{"compound": "Ca3NiAl3Si2", "space_group": "P-62m, No. 189", "method": "HSE06", "computed band gap E_g [eV]": 0.00}
{"compound": "GaAl6P3As4", "space_group": "C2/m, No. 12", "system": "Be_{Al} defect (next to 5 As and 1 P), 1 in 18", "method": "HISS", "mean density of states in a window of roughly ±0.4 eV centred on E_F [states/eV per atom]": 0.286}